LAK ΔSCF on r2SCAN geometries predicts that a Zn atom (neighbours O at 1.91, 1.92, 2.04 and 2.39 Å; nearest metal Zn at 2.97 Å; 2.15 Å from the defect) at an O vacancy (charge +2; the missing O was bonded to 1 In, 1 Ga and 1 Zn; nearest metals Zn at 2.1 Å, Ga at 2.7 Å, In at 2.9 Å, Zn at 3.4 Å and Ga at 3.5 Å) in amorphous In-Ga-Zn-O (In:Ga:Zn = 1:2:1) (remark: not checked against measurements; a learned potential made the glass; includes a lasting rearrangement of the glass; without the cell's charged background, about 0.2 eV higher per unit of positive charge) has a Zn 2p core-level shift (CLS) from the mean Zn binding energy in the pristine film of 0.72 eV.
LAK ΔSCF on r2SCAN geometries gives a Zn atom (neighbours O at 1.97, 2.02, 2.03 and 2.21 Å; H at 1.75 Å; nearest metal Zn at 2.85 Å; 1.75 Å from the defect) at interstitial H (charge -1; as H on metal; nearest metals Zn at 1.8 Å, In at 1.8 Å, In at 2.6 Å, In at 3.2 Å and Ga at 3.3 Å) in InGaZnO₄ in the amorphous state (remark: not checked against measurements; a learned potential made the glass; usually not the lowest form at this charge; includes a lasting rearrangement of the glass; without the cell's charged background, about 0.2 eV higher per unit of positive charge) a Zn 2p core-level shift (CLS) from the mean Zn binding energy in the pristine film of -0.08 eV.
r2SCAN ΔSCF predicts that a Zn atom (neighbours O at 1.92, 1.94, 2.00 and 2.05 Å; nearest metal Zn at 2.90 Å) in amorphous In-Ga-Zn-O (In:Ga:Zn = 1:1:2) (defect-free, quenched sample 6) (remark: not checked against measurements; a learned potential made the glass) has a Zn 2p core-level shift (CLS) from the mean Zn binding energy in the pristine film of 0.09 eV.
HSE06 ΔSCF predicts that a Zn atom (bonded to 3 O at 1.88 to 2.21 Å and 1 N at 1.98 Å; bonded to the added N; 0.2 Å into the amorphous In3GaZn2O8 from the interface) at an O vacancy with added NH (charge 0; 1.1 Å into the amorphous In3GaZn2O8 from the interface) in a stack of non-crystalline Al₂O₃ layer over a non-crystalline In₃GaZn₂O₈ underlayer (remark: atoms' shifts narrowly missed their lab check; one small model of the interface) has a ΔBE (Zn 2p, same atom, with defect minus without) of -0.33 eV.
r2SCAN ΔSCF predicts that a Zn atom (neighbours O at 1.93, 1.94 and 2.12 Å; H at 1.64 Å; nearest metal Zn at 2.90 Å; 1.64 Å from the defect) at an O vacancy holding one H (charge +1; as H on metal; the missing O was bonded to 4 Zn; nearest metals Zn at 2.1 Å, Zn at 2.3 Å, Zn at 2.4 Å, Zn at 2.6 Å and Zn at 3.3 Å) in amorphous In-Ga-Zn oxide (In:Ga:Zn = 1:1:4) (remark: not checked against measurements; a learned potential made the glass; includes a lasting rearrangement of the glass; without the cell's charged background, about 0.2 eV higher per unit of positive charge) has a Zn 2p core-level shift (CLS) from the mean Zn binding energy in the pristine film of 0.38 eV.
LAK ΔSCF on r2SCAN geometries gives a Zn atom (neighbours O at 1.89, 1.99, 2.02 and 2.06 Å; nearest metal Zn at 2.90 Å) in amorphous In-Ga-Zn-O (In:Ga:Zn = 3:1:2) (defect-free, quenched sample 1) (remark: not checked against measurements; a learned potential made the glass) a Zn 2p core-level shift (CLS) from the mean Zn binding energy in the pristine film of 0.18 eV.
r2SCAN ΔSCF predicts that a Zn atom (with a share of the trapped electrons; neighbours O at 1.97, 1.98 and 2.12 Å; nearest metal Ga at 2.33 Å; 3.91 Å from the defect) at interstitial H (charge -1; as a hydroxyl; nearest metals In at 2.6 Å, In at 2.6 Å, In at 3.2 Å, Ga at 3.3 Å and Zn at 3.7 Å) in amorphous In-Ga-Zn-O (In:Ga:Zn = 3:1:1) (remark: not checked against measurements; a learned potential made the glass; metals trap two of the electrons, and in HSE06 such forms are almost never as stable as charge +1; without the cell's charged background, about 0.2 eV higher per unit of positive charge) has a Zn 2p core-level shift (CLS) from the mean Zn binding energy in the pristine film of -0.09 eV.
LAK ΔSCF on r2SCAN geometries predicts that a Zn atom (neighbours O at 1.95, 1.95, 2.17, 2.17 and 2.21 Å; nearest metal Ga at 2.94 Å) in amorphous In-Ga-Zn-O (In:Ga:Zn = 1:3:2) (defect-free, quenched sample 2) (remark: not checked against measurements; a learned potential made the glass) has a Zn 2p core-level shift (CLS) from the mean Zn binding energy in the pristine film of 0.11 eV.